Within PBE+U, the (100) face of Zn2SeS (Pmn2_1, No. 31) (5.8 Å film) is found to have an electron affinity χ of 3.39 eV.

Within GGA-PBEsol, a two-dimensional crystal of HfSn3Se2S6 is found to have an electron affinity χ of 5.85 eV.

Within GGA-PBE, the (010) face of SnGeTe2 (Cm, No. 8) (12.9 Å film) is found to have an electron affinity χ of 4.04 eV.

Within r2SCAN+rVV10, a two-dimensional crystal of GeSb2Se4 (R3m, No. 160) (1 layer) (remark: doubtful) is found to have an electron affinity χ of 4.71 eV.